According to r2SCAN+rVV10, a Ga dangling bond (back-bonds to two As and one O) near Al2O3 on In0.5Ga0.5As(001) with a cation-terminated surface (0.5 Å into the In0.5Ga0.5As from interface 2, the lower cation-terminated (001) face of In0.5Ga0.5As against Al2O3, total charge 0, reaction: Ga-F + H2O → Ga-OH + HF) (remark: one path at one site in one model; an end point may not be fully relaxed; the path dips below its start; not checked against measurements) has an energy of the initial state with respect to a lone neutral passivated site and a free H2O molecule of -0.08 eV. At the r2SCAN+rVV10 level, a Si dangling bond (backed by three Si) near the interface of HfSiO4 on Si(001) (0.5 Å into the Si from interface 2, the lower (001) face of Si against HfSiO4, total charge 0, reaction: Si-Cl + H2O → Si-OH + HCl) (remark: one path at one site in one model; not checked against measurements) shows an energy of the initial state with respect to a lone neutral passivated site and a free H2O molecule of -0.94 eV and a relative energy of the final state (zero = neutral passivated site alone + H2O gas) of 0.45 eV. According to r2SCAN+rVV10, a Si dangling bond (backed by three Si) near the interface of Al2O3 on Si(001) (0.5 Å into the Si from interface 2, the lower (001) face of Si against Al2O3, total charge 0, reaction: Si-F + H2O → Si-OH + HF) (remark: one path at one site in one model; not checked against measurements) has an energy of the initial state with respect to a lone neutral passivated site and a free H2O molecule of -0.57 eV, a transition-state energy relative to the isolated neutral passivated site and gas-phase H2O of 0.76 eV and a relative energy of the final state (zero = neutral passivated site alone + H2O gas) of -0.25 eV.